Formula & Space group & System & Functional & Remark & Result \\
\hline
monoclinic HfO2 & P21/c & Sn on Hf's site next to W on Hf's site & DFT-HSE06 & some electrons of W_Hf(-3) may be the host's own & binding energy (positive if they attract) (Fermi level at the conduction band's bottom) -0.68 eV \\
wurtzite GaN & P63mc & Fe on Ga's site next to P on N's site & DFT-HSE06 & - & binding energy (positive if they attract) (Fermi level at the valence band's top) 0.89 eV; binding energy (positive if they attract) (Fermi level at mid-gap) 0.13 eV; binding energy (positive if they attract) (Fermi level at the conduction band's bottom) 0.27 eV; binding energy (positive if they attract) (between neutral defects) 0.13 eV \\